Computed values

Li2RaSnSe4 [No. 121] by mBEEF → electron effective mass m* 0.56 m₀
FrGaO2 [No. 122], ε_biax = -3.6% in the (001) plane by SG4 → theoretical energy band gap 2.81 eV
Sr2Mg3AsP7 [No. 8] by DFT (PBEsol) → enthalpy of formation -0.60 eV atom⁻¹
CdSnN2 [No. 122] by optB88-vdW → enthalpy of formation 0.14 eV atom⁻¹
HfVS4 [P2/m] by rVV10 → theoretical energy band gap 0.00 eV
AgPO3 [No. 12] by DFT (PBEsol) → wavenumber of the lowest-lying optical phonon at the Brillouin zone centre (negative if imaginary) 51.04 cm^-1
SrRu2SiP [No. 107] by mBEEF → mean density of states in a window of roughly ±0.2 eV centred on E_F 0.431 states/eV per atom
LiTiNO [No. 59] by DFT (PBEsol) → wavenumber of the lowest-lying optical phonon at the Brillouin zone centre (negative if imaginary) 115.8 cm^-1
Mn3Sn [No. 225] by r2SCAN meta-GGA (remark: not the ground state; without LO-TO splitting) → highest phonon wavenumber at q = 0 (without LO–TO splitting) 208 cm^-1
NiAs-type MgTe, [1-100]–[11-20] shear strain: +1.5% by DFT (PBEsol) → theoretical smallest valence-to-conduction band gap at the same k-point 1.951 eV; vs expt.: unstrained MgTe (zincblende, F-43m): band gap 3.4 eV (direct, low temperature)
LaAlIn2O6 [No. 148] by r2SCAN meta-GGA → enthalpy of formation -2.57 eV atom⁻¹
Hf3Zr [No. 65] by PET-OMat-S (machine-learned potential) → enthalpy of formation 0.07 eV atom⁻¹